## 3-layer stack of BN in Ab Bc Ca stacking, stacking listed bottom to top, anions in uppercase
r2SCAN+rVV10 results
in-plane lattice constant held at the single-layer value: 2.498 Å
potential step ΔV (upper minus lower vacuum): 237.7 mV
P_2D (out of plane, positive upward): 2.105 pC/m

## ferroelectric orthorhombic (Pca2_1) ZrO2(111) sandwiched between short-circuited Ir(111) electrodes, sharp-interface monodomain model, 6 cation planes, fcc Ir strained to the film's in-plane cell, cubic fluorite reference for P
PBEsol on r2SCAN+rVV10 geometries results
remark: the same calculation in HSE06 missed its lab check
electron barrier Φe at the interface with negative bound polarization charge: 1.60 eV
n-type SBH (polarization into the interface): 1.78 eV
hole SBH at the interface on the tail side of the polarization vector: 2.21 eV
φBp at the interface where P points from the film into the electrode: 2.03 eV

## wurtzite AlN co-doped with Ca (8.33% of cation sites) and Si (8.33% of cation sites), (0001) film, in-plane biaxial strain +1%, a single quasi-random Al40Ca4Si4N48 configuration
r2SCAN+rVV10 results
remark: not checked against measurements
longitudinal acoustic velocity along c (open circuit): 10.31 km/s

## single Ir adatom on bare CoSi2(111), ending in a Si-Co-Si trilayer
rev-vdW-DF2 results
remark: the same calculation in r2SCAN+rVV10 missed its lab check on metal adatoms
Eb of the adatom relative to the free atom (negative = bound): -7.922 eV

## gas-to-solid reaction forming one TiSi2(s) from TiBr4(g) and 6 SiHCl3(g), with 4 SiCl4(g), 4 HBr(g) and 2 HCl(g) as by-products
rev-vdW-DF2 results
remark: this method missed its lab check, putting depositions too far uphill
electronic energy of reaction: 4.69 eV
reaction Gibbs energy at 200 °C with all gaseous species at partial pressures of 1 bar: 3.12 eV
reaction Gibbs energy at 300 °C with all gaseous species at partial pressures of 1 bar: 2.83 eV
reaction Gibbs energy at 400 °C with all gaseous species at partial pressures of 1 bar: 2.53 eV

## amorphous In-Zn oxide (In:Zn = 1:3), Zn atom (bonded to 4 O; 3.45 Å from the defect) at interstitial H (charge -1; as a hydroxyl; nearest metals Zn at 2.4 Å, Zn at 2.4 Å, In at 2.5 Å, In at 2.6 Å and Zn at 3.4 Å)
LAK on r2SCAN geometries results
remark: such values missed their lab check; a learned potential made the glass; it may ionize in a larger cell; metals trap two of the electrons, and in HSE06 such forms are almost never as stable as charge +1
electric quadrupole interaction constant C_Q(⁶⁷Zn): 18.1 MHz

## MeCpH adsorbed on Ir(111), MeCpH: 1-methylcyclopentadiene
optB88-vdW//rev-vdW-DF2 results
remark: the same calculation in rev-vdW-DF2 missed its lab check
adsorbate binding energy (negative = attractive): -2.39 eV
formation energy w.r.t. CH4(g) + H2(g): 4.06 eV

## third intermediate in the aqueous cleavage of the Si-Si bond of SiH3-SiH3 (a cluster model of silicon) by F⁻ with NH4⁺, 3 further explicit waters, etchant at 1 mol/L, its parts already together, associative path; at this point: with the bond broken and a new group on the center
ωB97M-V/SMD//B3LYP-D4 results
IAO partial charge of the central Si: 1.06 e
IAO atomic charge on the departing Si atom: -0.29 e

## the gas-phase silylation GaF3 + Si2H6 → Ga(SiH3)F2 + SiH3F
transition-state theory with Eckart tunneling on CCSD(T)//ωB97X-D3(BJ) results
remark: not checked against measurements; its basis overbinds saddles with such heavy atoms, so the barrier is probably too low
log10 rate constant (cm3 molecule-1 s-1, 100 °C, high-P limit): -20.3
log10 rate constant (cm3 molecule-1 s-1, 200 °C, high-P limit): -19.0
log10 rate constant (cm3 molecule-1 s-1, 300 °C, high-P limit): -18.1
log10 rate constant (cm3 molecule-1 s-1, 400 °C, high-P limit): -17.5

## Ru(0001)-(2×2) with 0.25 ML of O in hcp sites, Si atom (in C2H6ClSi; bonded to 2 C and Cl, and to O of the surface) of reacted SiMe2Cl2 (split into C2H6ClSi (on O and Ru) and Cl (on Ru)), 0.99 nm⁻² coverage
r2SCAN ΔSCF on r2SCAN+rVV10 geometries results
remark: its lab check passed, but had no case like this; other products may be lower
binding energy Eb of the silicon 2p3/2 level with respect to the Fermi energy after calibration to one experimental line: 101.34 eV

## wurtzite GaN, Be incorporated on the Ga sublattice (Be_Ga), q = -1, defect density 1×10²⁰ cm⁻³, without phonon-carrier scattering, orientational average
r2SCAN + T-matrix and Boltzmann transport results
remark: this method missed its lab check on dopants that give free carriers; the defect's scattering is probably a little low
phonon thermal conductivity at 200 K: 250 W/mK
phonon thermal conductivity at 400 K: 118 W/mK
phonon thermal conductivity at 600 K: 79.7 W/mK

## Be-doped rock-salt MgO (2 Be replacing Mg in 16 formula units), one quasi-random cell, (111) film clamped to the lattice of NbN, space group P1, pseudocubic axes a ≤ b ≤ c
LDA results
remark: the same calculation in r2SCAN+rVV10 missed its lab check; r2SCAN+rVV10 missed a lab check of how strain shifts anatase's soft mode
soft-mode frequency (E ∥ a): 393 cm^-1
frequency of the soft mode polarized along b: 371 cm^-1
soft-mode wavenumber along c: 168 cm^-1
soft-mode dielectric strength normalised to the sum over all polar phonons (E ∥ a): 0.08
soft-mode fraction of the ionic dielectric constant along b: 0.06
Δε_soft/ε_ion along c: 0.08

## AuLa in Pnma, orthorhombic, r2SCAN-relaxed structure, b < c < a
PBEsol + Boltzmann transport with a constant mean free path results
remark: the same calculation in r2SCAN missed its lab check; a component's sign depends on the scattering that is assumed
ordinary RH (B ∥ a, B → 0, 295 K): 1.41 ×10⁻¹⁰ m³/C
ordinary low-field Hall coefficient RH for B ∥ b at 295 K (negative for electrons): -1.03 ×10⁻¹⁰ m³/C
295 K low-field ordinary Hall coefficient (B along c, electrons negative, holes positive): -5.03 ×10⁻¹⁰ m³/C
ordinary Hall coefficient R0 in the weak-field limit at 295 K, averaged over directions (negative for electron-like carriers): -1.55 ×10⁻¹⁰ m³/C

## reaction [CrO2(O2)(OH)]⁻(aq) ⇌ [CrO3(O2)]²⁻(aq) + H⁺(aq), ligand, in any protonation state: peroxide
ωB97M-V/SMD//B3LYP-D4 with no outer waters and a literature proton hydration energy results
remark: this method missed its lab check; the method's mean absolute error on like measurements is 4.1 log units
pK_a at 25 °C: 15.9
standard Gibbs free energy of reaction at 25 °C: 90.6 kJ/mol

## an isolated pair of neutral Mg and Nb atoms, lowest electronic state found, spin-unrestricted
scalar-relativistic r2SCAN results
⟨S²⟩ value at R = 1.8 Å: 9.03
⟨S²⟩ value at R = 2 Å: 9.06
⟨S²⟩ value at R = 2.2 Å: 9.07
⟨S²⟩ value at R = 2.4 Å: 9.07
⟨S²⟩ value at R = 2.6 Å: 9.04

## Ti-doped polar orthorhombic ZrO2 (Pca2₁) with Ti on 25% of cation sites, at zero stress, single quasirandom Zr24Ti8O64 supercell without domain walls, tensor axes: 1 long axis, 3 along P (P = 0 in fluorite)
r2SCAN+rVV10 results
remark: not checked against measurements; functionals disagree widely
piezoelectric coefficient e33: -4.01 C/m2

## AlN(0001) with every outermost Al atom capped, 75% by NH2 and 25% by NH3, tetrakis(ethylmethylamido)hafnium adsorbed, 1.00 nm² slab cell, gas phase at 10 Pa
transition-state theory on ωB97M-V//r2SCAN+rVV10 results
remark: not checked against measurements; crowded by its periodic images; the polar slab has an unscreened field
log10 of the fractional coverage of physisorbed or chemisorbed intact molecules in equilibrium with the gas at 250 °C, not counting reactions: -5.9

## Mo3Si-on-Mo3Si(110) thermal ALD (Si termination, Mo(N(CH3)2)4 first, SiH3CH3 second), doses: 10 Pa for 2 s then 100 Pa for 10 s, with 5 s purges
a mean-field microkinetic model on RPBE//rev-vdW-DF2 (worse than guessing on published processes) results
remark: this model missed its lab check; growth from the precursor alone may be false; the model has no sink for the precursor's carbon, so any that stays limits growth; saturation is unsure, as dense layers rebuild the surface; no growth of Mo3Si, with solid C favoured; that may be false, as this functional puts deposition too far uphill; not yet steady
net number of Mo atoms deposited per unit area per cycle at 100 °C: 0.00 atoms/nm²
net number of Si atoms deposited per unit area per cycle at 100 °C: 0.019 atoms/nm²
net number of Mo atoms deposited per unit area per cycle at 200 °C: 0.00 atoms/nm²
net number of Si atoms deposited per unit area per cycle at 200 °C: 0.00 atoms/nm²

## the gas-phase ion-pair formation e⁻ + NClBr → NCl⁺ + Br⁻ + e⁻
B2GP-PLYP-D3(BJ)//ωB97X-D3(BJ) results
remark: not checked against measurements
thermochemical onset at 0 K: 8.98 eV

## gas-phase ion-pair formation e⁻ + AlMe3(PH3) → AlMe3⁻ + PH3⁺ + e⁻
ωB97M-V//ωB97X-D3(BJ) results
remark: not checked against measurements
thermochemical onset at 0 K: 10.40 eV

## intermediate of the gas-phase ligand exchange Hf(N(CH3)2)4 + AlH3 → HfH(N(CH3)2)3 + AlH2(N(CH3)2), singlet spin state, old bonds retained alongside the new
r2SCAN-D4//ωB97X-D3(BJ) results
remark: not checked against measurements
enthalpy relative to the separated reactants at 298 K: -169.0 kJ/mol

## diamond-cubic Ge in Fd-3m, cubic, Cu substitutional (Cu_Ge), M_tot = 2 μ_B at q = -1, M_tot = 1 μ_B at q = -2
HISS results
remark: the spin is unsure; such values missed their lab check
vertical transition energy for radiative electron capture, initial charge state -1: 0.49 eV
vertical photoionisation energy for electron release from charge state -2: 0.67 eV
vertical transition energy for radiative hole capture, initial charge state -2: 0.39 eV
vertical optical transition energy for hole ionization at q = -1: 0.57 eV

## a 6-atom Mo cluster on β-Si3N4(10-10) with 4.5 NH2 and 4.5 NH per nm², lowest form found, unreacted with the surface
r2SCAN+rVV10 results
remark: this method missed its lab check; may include a change of the surface itself; rests on an intact structure that is metastable against reacting with the surface
per-atom dissociation energy of the supported cluster into isolated adatoms: 2.63 eV
adatom detachment energy (one atom, final state an isolated adatom): 3.87 eV
fragmentation energy into adsorbed clusters of 4 and 2 atoms: 4.51 eV
fragmentation energy into adsorbed clusters of 3 and 3 atoms: 5.72 eV

## reaction tmm* → CH2CCH2* + CH2* on Cu(111), tmm: trimethylenemethane
rev-vdW-DF2 results
remark: not checked against measurements
reaction energy for separately adsorbed reactants and products: 1.87 eV